Simulation summary

Calculations on tetragonal OsCs₂O₂Cl₄ (space group I4/mmm) with r2SCAN+rVV10 shifted to the HSE06 gap yield a refractive index for 589 nm light polarised normal to the c axis of 1.83 and a c-axis refractive index at 589 nm of 2.06. With r2SCAN shifted to the HSE06 gap, we obtain for monoclinic rubidium chromium selenide (RbCr₅Se₈) (space group C2/m) a principal index of refraction at λ = 589 nm with vibration direction 16° from c of 2.98, a refractive index n along [010] at λ = 589 nm of 3.34 and a refractive index for 589 nm light polarised at an angle of 31° to the a-axis of 3.61. Calculations on potassium nitrate-IV with r2SCAN shifted to the HSE06 gap yield a refractive index along the a axis at 589 nm of 1.50, a refractive index n along [010] at λ = 589 nm of 1.68 and a c-axis refractive index at 589 nm of 1.60. In experiments on KNO3 (Pnma), the refractive index is 1.335 (at 589 nm, lower of two listed indices). Calculations on rhombohedral rubidium indium actinium chloride (RbIn₂AcCl₆) (space group R3) with r2SCAN+rVV10 shifted to the HSE06 gap yield a refractive index for 589 nm light polarised normal to the c axis of 1.94 and a c-axis refractive index at 589 nm of 1.95. Calculations on monoclinic strontium europium zirconium oxide (Sr₃EuZr₄O₁₂) (space group Pm) with r2SCAN shifted to the HSE06 gap yield a refractive index n along [010] at λ = 589 nm of 2.29, a refractive index for 589 nm light polarised at an angle of 10° to the a-axis of 2.29 and a principal index of refraction at λ = 589 nm with vibration direction 10° from c of 2.35. With r2SCAN shifted to the HSE06 gap, we obtain for hexagonal barium strontium ruthenium oxide (Ba₄SrRu₃O₁₂) (space group P6₃mc) a refractive index for 589 nm light polarised normal to the c axis of 2.91 and a c-axis refractive index at 589 nm of 3.35. With r2SCAN+rVV10 shifted to the HSE06 gap, we obtain for monoclinic C₁₃H₁₃NOS (space group P2₁) a principal index of refraction at λ = 589 nm with vibration direction 10° from c of 1.72, a refractive index n along [010] at λ = 589 nm of 1.95 and an index of refraction at 589 nm approximately perpendicular to the bc-plane of 2.00. With r2SCAN shifted to the HSE06 gap, we obtain for tetragonal strontium zirconium titanium oxide (Sr₅ZrTi₄O₁₅) (space group P4/mmm) a refractive index for 589 nm light polarised normal to the c axis of 2.23 and a c-axis refractive index at 589 nm of 2.25. With r2SCAN+U shifted to the HSE06 gap, we obtain for Ba2Fe3HP6O22 (space group P-1) a refractive index for 589 nm light polarised at an angle of 44° to the a-axis of 1.73, a real part of the refractive index at 589 nm with the electric field 38° off the b axis of 1.74 and a real part of the refractive index at 589 nm with the electric field 52° off the b axis of 1.78. Calculations on LuHPo (space group P-6m2) with r2SCAN shifted to the HSE06 gap yield a refractive index for 589 nm light polarised normal to the c axis of 3.63 and a c-axis refractive index at 589 nm of 3.87. Calculations on triclinic VBO₄ (space group P1̄) with r2SCAN shifted to the HSE06 gap yield a principal index of refraction at λ = 589 nm with vibration direction 40° from c of 2.05, a real part of the refractive index at 589 nm with the electric field 46° off the b axis of 2.07 and a refractive index for 589 nm light polarised at an angle of 34° to the a-axis of 2.10. With r2SCAN shifted to the HSE06 gap, we obtain for orthorhombic Hf₂La₃O₄N₃ (space group Imm2) a refractive index along the a axis at 589 nm of 2.57, a refractive index n along [010] at λ = 589 nm of 2.53 and a c-axis refractive index at 589 nm of 2.39. With r2SCAN+rVV10 shifted to the HSE06 gap, we obtain for Li2BaGeTe3S (space group Cm) a c-axis refractive index at 589 nm of 2.67, a refractive index at 589 nm normal to the bc plane of 2.77 and a refractive index n along [010] at λ = 589 nm of 2.92. With r2SCAN+rVV10 shifted to the HSE06 gap, we obtain for triclinic C₆H₁₀N₄O₄ (space group P1̄) a real part of the refractive index at 589 nm with the electric field 32° off the b axis of 1.45, a principal index of refraction at λ = 589 nm with vibration direction 45° from c of 1.71 and a refractive index for 589 nm light polarised at an angle of 40° to the a-axis of 1.79. Calculations on orthorhombic lithium scandium tantalum nitride (LiSc₂TaN₄) (space group Fmm2) with r2SCAN shifted to the HSE06 gap yield a refractive index along the a axis at 589 nm of 3.21, a refractive index n along [010] at λ = 589 nm of 2.99 and a c-axis refractive index at 589 nm of 3.10. Calculations on orthorhombic sulfuric acid monohydrate (space group P2₁2₁2₁) with r2SCAN+rVV10 shifted to the HSE06 gap yield a refractive index along the a axis at 589 nm of 1.56, a refractive index n along [010] at λ = 589 nm of 1.53 and a c-axis refractive index at 589 nm of 1.58. With r2SCAN shifted to the HSE06 gap, we obtain for tetragonal TaGdNaKO₅ (space group P4/nmm) a refractive index for 589 nm light polarised normal to the c axis of 1.87 and a c-axis refractive index at 589 nm of 1.86. With r2SCAN shifted to the HSE06 gap, we obtain for trigonal lithium neptunium beryllium hydride (LiNpBe₂H₈) (space group P3̄m1) a refractive index for 589 nm light polarised normal to the c axis of 2.13 and a c-axis refractive index at 589 nm of 1.97. Calculations on triclinic osmium aluminum silicide (Os₃Al₂Si₃) (space group P1̄) with r2SCAN shifted to the HSE06 gap yield a principal index of refraction at λ = 589 nm with vibration direction 39° from c of 4.45, a real part of the refractive index at 589 nm with the electric field 29° off the b axis of 4.44 and a refractive index for 589 nm light polarised at an angle of 25° to the a-axis of 4.84. Calculations on BaSiH6 (space group R-3m) with r2SCAN shifted to the HSE06 gap yield a refractive index for 589 nm light polarised normal to the c axis of 2.01 and a c-axis refractive index at 589 nm of 2.11. With r2SCAN shifted to the HSE06 gap, we obtain for monoclinic CoSbP (space group P2₁/c) a refractive index for 589 nm light polarised at an angle of 38° to the a-axis of 5.40, a principal index of refraction at λ = 589 nm with vibration direction 13° from c of 5.51 and a refractive index n along [010] at λ = 589 nm of 5.81. Calculations on Fr3MnF6 (space group I4/mmm) with r2SCAN+U shifted to the HSE06 gap yield a refractive index for 589 nm light polarised normal to the c axis of 1.59 and a c-axis refractive index at 589 nm of 1.55. Calculations on Cu2AsPO7 (space group Cm) with r2SCAN shifted to the HSE06 gap yield a refractive index for 589 nm light polarised at an angle of 29° to the a-axis of 1.71, a principal index of refraction at λ = 589 nm with vibration direction 50° from c of 1.88 and a refractive index n along [010] at λ = 589 nm of 1.91. Calculations on AgGaO2 (space group R3m) with r2SCAN shifted to the HSE06 gap yield a refractive index for 589 nm light polarised normal to the c axis of 2.33 and a c-axis refractive index at 589 nm of 2.39.